TiAlN$_{2}$ in No. 141, oxygen trapped by the aluminum vacancy, O with 2 Al, 3 Ti and 1 N neighbors, host N shifted off-site by PBEsol on rescaled r2SCAN geometries (remark: not checked against measurements; a site further from the vacancy may bind it more; the lone vacancy reconstructs, with one Ti atom moved from its own site to a site of Al) => vacancy trapping energy of interstitial oxygen neglecting zero-point energy (positive when trapping is favorable) -0.11 eV, vacancy trap binding energy for the oxygen interstitial (attraction positive, r2SCAN ZPVE included) -0.11 eV